First-principles data

Task: estimate the DFT-LDA result for a neutral silicon vacancy (V_Si) (site 4 of 4) in SnGeSi4N8 in Pm (pure-element reservoirs, 28-atom supercell) (remark: doubtful: it includes the strain energy of another functional's geometry).
Answer: defect formation energy 11.59 eV

Task: estimate the MACE-MPA-0 (machine-learned potential) result for a neutral beryllium vacancy (V_Be) in α-beryllium sulfate (pure-element reservoirs, 30-atom supercell).
Answer: defect formation energy 7.49 eV

Q: What does r2SCAN meta-GGA give for a neutral nickel vacancy (V_Ni) in rubidium nickel chloride in P63/mmc (pure-element reservoirs, 30-atom supercell)?
A: The defect formation energy is 3.85 eV.

Task: estimate the PET-OMat-S (machine-learned potential) result for a neutral Si interstitial in SnSi5C6 in P3m1 (48-atom cell, from the pure elements).
Answer: defect formation energy 6.08 eV